compound	system	functional	remark	dissociation energy at 0 K [eV]
gas-phase dissociation GeCl2(py)⁻ → GeCl(py) + Cl⁻	py: pyridine	ωB97M-V//ωB97X-D3(BJ)	not checked against measurements	1.59
gas-phase dissociation Zr(OtBu)3⁺ → Zr(OtBu)2⁺ + OtBu	-	ωB97M-V//ωB97X-D3(BJ)	not checked against measurements	5.22
reaction BCl2(NSi2H6)⁺(g) → BCl(NSi2H6)(g) + Cl⁺(g)	-	ωB97M-V//ωB97X-D3(BJ)	not checked against measurements	8.47
gas-phase dissociation CHF2CN⁻ (much stretched) → CHFCN⁻ + F	parent molecule: difluoroacetonitrile	ωB97M-V//ωB97X-D3(BJ)	not checked against measurements; the ion is at best metastable; a dipole-bound anion wouldn't show in this basis	2.79
the gas-phase dissociation ZrCl3(dmp)⁺ → ZrCl3⁺ + dmp	dmp: 3-dimethylaminopropyl	ωB97M-V//ωB97X-D3(BJ)	not checked against measurements	3.68
gas-phase dissociation AlCpCl2⁺ → AlCpCl⁺ + Cl	-	ωB97M-V//ωB97X-D3(BJ)	not checked against measurements	1.78
the gas-phase dissociation AlF3(py)⁻ → AlF2(py)⁻ + F	py: pyridine	ωB97M-V//ωB97X-D3(BJ)	not checked against measurements; a ground state's spin is unsure; spin-contaminated	7.33
gas-phase dissociation Mn(MeCp)(CO)2⁺ → Mn(MeCp)(CO) + CO⁺	-	ωB97M-V//ωB97X-D3(BJ)	not checked against measurements	8.75